DFT results

Crystal  System  Functional  Remark  net Ru GPC at 100 °C [atoms/nm²]  net Ru GPC at 200 °C [atoms/nm²]  net Ru GPC at 300 °C [atoms/nm²]  net Ru GPC at 400 °C [atoms/nm²]
thermal ALD of Ru on Ru(0001) from Ru(CO)5, then O2, then CH3OH  doses: 10 Pa for 2 s then 100 Pa for 10 s then 100 Pa for 10 s, with 5 s purges  a mean-field microkinetic model on r²SCAN+rVV10//rev-vdW-DF2 (worse than guessing on published processes)  this model missed its lab check; the model has no sink for the precursor's carbon, so any that stays limits growth; unlimited, CVD-like growth from an endless supply of gas, with solid C favoured  2.0  210  31000  130000